## Al₃Ga₄InP₈ (#111), substitutional Ge on the P site (Ge(P)) (next to 1 Al, 2 Ga and 1 In), 1 in 16
r2SCAN+D3(BJ)-ATM results
remark: doubtful
substitution energy E_sub: 1.91 eV

## GaPd₂RhSc₄ (#166), substitutional In on the Ga site (In(Ga)), 1 in 4
PBEsol results
substitution energy E_sub: 0.50 eV

## ScFeC2 (P4/nmm), Ni substituting for Fe, 1 in 8
PBEsol results
substitution energy E_sub: -0.22 eV

## Ba₅La₃S₈ (#166), substitutional Cs on the Ba site (Cs(Ba)) (site 2 of 3), 1 in 10
PET-OMAD-S (machine-learned potential) results
substitution energy E_sub: 1.71 eV

## Sr2Ag4SnGe3 (C222), Pd substituting for Ag (site 1 of 3), 1 in 12
r2SCAN results
substitution energy E_sub: -0.88 eV

## NaBiZr2O6 (R3), Pb substituting for Bi, 1 in 4
r2SCAN+rVV10 results
substitution energy E_sub: 1.16 eV

## BaCd₂Cs₂Te₄ (#2), substitutional Se on the Te site (Se(Te)) (3-fold site), 1 in 12
PET-OMat-S (machine-learned potential) results
substitution energy E_sub: -0.23 eV

## CaAgAl6 (P4/mmm), Pb substituting for Al (4-fold site), 1 in 24
PBEsol results
substitution energy E_sub: 0.88 eV

## In4GaAlSb6 (Pmm2), P substituting for Sb (site 1 of 6), 1 in 12
PBEsol results
remark: doubtful
substitution energy E_sub: 0.24 eV

## ilmenite-type calcium tin oxide, substitutional Sr on the Ca site (Sr(Ca)), 1 in 6
optB88-vdW results
remark: doubtful: it includes the strain energy of another functional's geometry
substitution energy E_sub: 0.31 eV

## Sc8Si3Te4Se (R-3m), Mo substituting for Sc (next to 3 Si and 3 Te), 1 in 16
PBEsol results
substitution energy E_sub: 2.67 eV

## Co₁₂NbTaTi₂ (#123), substitutional Ag on the Ti site (Ag(Ti)), 1 in 4
PBEsol results
substitution energy E_sub: 3.88 eV

## GaIn₄Mg₂ (#1), substitutional Si on the In site (Si(In)) (site 8 of 8), 1 in 16
r2SCAN+rVV10 results
remark: doubtful: it includes the strain energy of another functional's geometry
substitution energy E_sub: 0.85 eV

## rock-salt BaO (Fm-3m), Si substituting for O, 1 in 27
BEEF-vdW results
remark: doubtful: it includes the strain energy of another functional's geometry
substitution energy E_sub: 8.20 eV

## KSe₃Tl (#36), substitutional Sn on the Tl site (Sn(Tl)), 1 in 8
rev-vdW-DF2 results
remark: doubtful: it includes the strain energy of another functional's geometry
substitution energy E_sub: 0.26 eV

## La5Si2Sb (Fmmm), Ge substituting for Si, 1 in 8
PET-OMAD-S (machine-learned potential) results
substitution energy E_sub: -0.25 eV

## Au₂Ba₅Ga (#69), substitutional Ag on the Au site (Ag(Au)), 1 in 8
PET-OMat-S (machine-learned potential) results
substitution energy E_sub: 0.95 eV

## AgFeO₈S₂ (#12), substitutional Ti on the Fe site (Ti(Fe)), 1 in 4
r2SCAN results
remark: not the ground state; doubtful
substitution energy E_sub: -4.58 eV

## CuFr₅O₂Po (#123), substitutional Sb on the Po site (Sb(Po)), 1 in 4
PBEsol results
substitution energy E_sub: 1.75 eV

## Ga₂PdPtTi₂ (#187), substitutional Ge on the Ga site (Ge(Ga)) (next to 3 Pd, 2 Pt and 6 Ti), 1 in 12
HSE06 results
substitution energy E_sub: 0.09 eV

## AgLa₃O₆ (#10), substitutional Ra on the La site (Ra(La)) (6-fold site), 1 in 12
r2SCAN+D3(BJ) results
substitution energy E_sub: 5.31 eV

## Ti3MoC3N (R3m), F substituting for C (site 1 of 3), 1 in 12
PBEsol results
substitution energy E_sub: -2.38 eV

## IrNb₆Sn (#200), substitutional Sb on the Sn site (Sb(Sn)), 1 in 4
HSE06 results
remark: doubtful: it includes the strain energy of another functional's geometry
substitution energy E_sub: -0.24 eV

## GeSiTa₂V₂ (#99), substitutional Sb on the Ge site (Sb(Ge)), 1 in 4
PBEsol results
substitution energy E_sub: 1.73 eV

## Al₃Pd₄Y (#166), substitutional Ga on the Al site (Ga(Al)) (7-fold site), 1 in 12
r2SCAN results
substitution energy E_sub: 0.40 eV

## Ga₅Mo (#15), substitutional Zn on the Ga site (Zn(Ga)) (10-fold site), 1 in 30
SevenNet-l3i5 (machine-learned potential) results
substitution energy E_sub: -0.22 eV

## Na₃MoCl₆ (sodium hexachloromolybdate(III)) (#163), substitutional Nb on the Mo site (Nb(Mo)), 1 in 4
LDA results
remark: doubtful: it includes the strain energy of another functional's geometry
substitution energy E_sub: -1.13 eV

## sulphotsumoite (Bi₃STe₂), substitutional Ru on the Bi site (Ru(Bi)) (next to 3 S), 1 in 18
r2SCAN results
remark: doubtful: it includes the strain energy of another functional's geometry
substitution energy E_sub: 0.88 eV

## parkerite-type Bi₂Rh₃Se₂, substitutional Cl on the Se site (Cl(Se)), 1 in 8
PBEsol results
substitution energy E_sub: 0.30 eV

## As₂SeZn₄ (#63), substitutional Ge on the As site (Ge(As)) (6-fold site), 1 in 8
HSE06 results
remark: doubtful: it includes the strain energy of another functional's geometry
substitution energy E_sub: 1.74 eV

## Al₃Ni₅ (#65), substitutional Zn on the Ni site (Zn(Ni)) (next to 4 Al and 8 Ni), 1 in 20
MACE-MPA-0 (machine-learned potential) results
substitution energy E_sub: 0.14 eV

## CaIn₂O₄ (calcium indate) (#63), substitutional P on the O site (P(O)) (next to 2 Ca and 3 In), 1 in 16
SOGGA11 results
remark: doubtful: it includes the strain energy of another functional's geometry
substitution energy E_sub: 5.10 eV